Computed values

At the GAM level, V3PdN (space group Pm-3m, no. 221) (remark: without LO-TO splitting) shows a highest-frequency Γ mode without LO–TO splitting of 658 cm⁻¹.
At the PBEsol level, WAg5 (space group R32, no. 155) shows a softest optical mode frequency at q = 0 (negative if unstable) of 65.08 cm⁻¹, a basal-plane ρe-ph at 300 K of 100.3 μΩ-cm, a ρc (phonon-limited, 300 K) of 53.96 μΩ-cm, an electron-phonon coupling constant λ of 0.512 and a mean free path of electrons at 300 K of 2.610 nm.